DFT results

We ran HSE06 on the Cl_O defect in a-In-Ga-Zn-O with a cation ratio of In:Ga:Zn = 2:3:1 (4-fold O site, pre-defect distances 1.94/2.06 Å to Ga and 2.23/2.37 Å to In) (remark: a learned potential made the glass; not checked against measurements; one site in one model; includes a lasting rearrangement of the glass) and found that its transition level ε(+1/-1) measured down from the CBM is -0.08 eV.

When a Ga atom (bonded to 4 O; 3.33 Å from the defect) at interstitial H (charge -1; as H on metal; nearest metals Zn at 1.6 Å, Ga at 1.7 Å, Zn at 3.0 Å, Zn at 3.2 Å and Ga at 3.3 Å) in amorphous InGaZnO4 is calculated with HSE06 on r²SCAN geometries (remark: such values missed their lab check; a learned potential made the glass; usually not the lowest form at this charge), the nuclear quadrupole coupling constant C_Q of ⁷¹Ga is 16.4 MHz.